- hexagonal BaVS3 (barium vanadium sulfide) (P63/mmc, No. 194): hybrid DFT (HSE06) maximum spin magnetic moment on a single atom 1.429 μB
- orthorhombic ZnZrN2 (Ima2, No. 46), same cell size and shape as SnZrN2: DFT-PBE conduction-band effective mass 0.69 m_0
- VCl3 (vanadium(III) chloride), 2D form, +2.4% equibiaxial in-plane strain: DFT (r2SCAN) maximum spin magnetic moment on a single atom 1.912 μB
- rhombohedral Ti2Ru4PtAl3 (R3m, No. 160): PET-OMat-S (machine-learned potential) (remark: without LO-TO splitting) ω_max(Γ) 320 cm-1